crystal & space group & case & functional & result \\
\hline
rhombohedral SnZr$_{2}$S$_{3}$Se$_{3}$ & R3 & - & r2SCAN+D3(BJ) & density 4.751 g/cm³; mean distance to the nearest neighbour 2.587 Å; lattice constant a 6.484 Å; lattice constant c 18.26 Å; mean distance from the Sn site to its 6 nearest neighbours 2.649 Å \\
cubic Ba$_{2}$MgSeO$_{6}$ & Fm-3m & biaxially strained by +1.2% in the (001) plane & PBEsol & onset of strong absorption (10 per μm) 5.442 eV; reflectance at 589 nm 14.66 %; refractive index at 589 nm 2.216; extinction coefficient at 589 nm 0.212; refractive index at 193 nm 2.465; extinction coefficient at 193 nm 0.426 \\